First-principles data

HSE run on alpha-Al2O3 (space group R-3c), Mg on Al's site next to N on O's site, in its lowest form at each charge (remark: the supercell may bias an open shell's anisotropy; not checked against measurements) finished: (0/-1) charge transition level above the VBM at -1.5% hydrostatic volume change = 1.917 eV, (0/-1) charge transition level above the VBM at +1.5% hydrostatic volume change = 1.928 eV, Fermi level above E_V at which the stable charge state changes between 0 and -1, with -2% biaxial strain in the (001) plane = 1.921 eV, Fermi level above E_V at which the stable charge state changes between 0 and -1, with +2% biaxial strain in the (001) plane = 1.743 eV, ε(0/-1) − E_VBM for the lowest-energy orientation under [100] uniaxial stress at -1% strain = 1.920 eV, ε(0/-1) − E_VBM for the lowest-energy orientation under [100] uniaxial stress at +1% strain = 1.893 eV
HSE run on monoclinic HfO₂, Ta_Hf-Si_Hf pair, in its lowest form at each charge (remark: the supercell may bias an open shell's anisotropy; its two charges lie on unlike sites or axes; not checked against measurements) finished: (+1/0) charge transition level above the VBM at -1.5% hydrostatic volume change = 4.761 eV, (+1/0) charge transition level above the VBM at +1.5% hydrostatic volume change = 4.605 eV, Fermi level above E_V at which the stable charge state changes between +1 and 0, with -2% biaxial strain in the (001) plane = 4.881 eV, (+1/0) charge transition level above the VBM at -1% strain under uniaxial stress along [100] = 4.724 eV, (+1/0) charge transition level above the VBM at +1% strain under uniaxial stress along [100] = 4.630 eV